Simulation summary

| compound | symmetry | case | method | remark | result |
|---|---|---|---|---|---|
| alpha-alumina | R3̄c, #167 | V_Al, charge -2, spin 1/2, about C1 symmetry, nucleus: O with 4 Al at 1.86 to 2.04 Å, 2.5 Å from the atom with the most spin | DD-PBE0 on HSE06 geometries | the sign means little, as η is near 1 | eQV_zz/h at the ¹⁷O nucleus -1.05 MHz |
| the gas-phase ion-pair formation e⁻ + InH2Br → InHBr⁺ + H⁻ + e⁻ | - | - | B2GP-PLYP-D3(BJ)//ωB97X-D3(BJ) | not checked against measurements | minimum energy thermochemically required for the reaction at 0 K 9.53 eV |
| yttrium-doped wurtzite Al₀.₈₃Sc₀.₁₇N (2.08% of cation sites) | - | stress-free, one quasi-random Al39Sc8YN48 cell | PBEsol | the same calculation in r2SCAN+rVV10 missed its lab check | ε∞ (E ⊥ c) 5.07; electronic contribution-only relative permittivity ε_∞,33, 3 ∥ c 5.31 |
| gaseous InPhCl2 | - | name: dichloro(phenyl)indium | ωB97M-V//ωB97X-D3(BJ) | not checked against measurements | vertical ionization energy 9.64 eV; IE_ad 9.28 eV; VEA 0.35 eV; EA (adiabatic) 1.74 eV; first VDE of the corresponding monoanion 2.79 eV |
| the gas-phase reaction MoCl5(NH2) → MoCl5 + NH2 | - | - | PBE0-D3(BJ) | - | r(Mo-N), leaving ligand, reactant geometry 1.928 angstrom; overall Wiberg-Mayer bond order between the leaving ligand and the rest of the complex 1.18; relaxed force constant of the dissociating bond 316 N/m; q_Bader(LG), reactant (LG = leaving group) -0.21 e; unrelaxed electronic dissociation energy 250 kJ mol⁻¹ |
| low-density a-InGaZnO₄ (ρ = 5.24 g/cm³) | - | O atom (bonded to 2 Ga and 1 Zn; 3.44 Å from the defect) at an O vacancy holding two H (charge 0; as two H on metals; the missing O was bonded to 1 In, 1 Ga and 1 Zn; nearest metals Ga at 1.7 Å, Zn at 1.8 Å, In at 2.7 Å, Zn at 2.8 Å and In at 3.5 Å) | LAK on r²SCAN geometries | such values missed their lab check; a learned potential made the glass | NQCC C_Q for ¹⁷O 4.13 MHz |
| HF₂⁻-induced splitting of GeF₃-SnH₃ (GeSn model cluster) at its Ge–Sn bond under aqueous conditions | - | 3 further explicit waters, etchant at 1 mol/L, associative path | ωB97M-V/C-PCM//B3LYP-D4 | this method missed its lab check; B3LYP-D4 and ωB97M-V disagree, so the saddle may be misplaced | Gibbs free energy barrier at 25 °C (largest rise from the reactants or any preceding minimum) 105.4 kJ mol⁻¹; log₁₀(k_TST/s⁻¹) per bond (25 °C, [etchant] = 1 M) -5.7 |
| HfCp adsorbed on Hf/N-terminated HfN(100) | - | - | r²SCAN+rVV10//rev-vdW-DF2 | the same calculation in rev-vdW-DF2 missed its lab check; the program warned about an electronic state | reaction energy of formation from solid hafnium, gaseous CH₄ and gaseous H₂ 5.63 eV |